Q: What does r²SCAN give for NaTaWB6 (space group R3m) (element: Na)?
A: The binding energy Eb of the least strongly bound sodium atom is -0.02 eV, the extraction voltage of the most weakly bound Na atom is -0.02 V, the negative of the relaxation volume of the lowest-energy Na vacancy is 5.3 Å^3 and the change in total magnetic moment of the cell on removing one Na atom is 0.00 μ_B.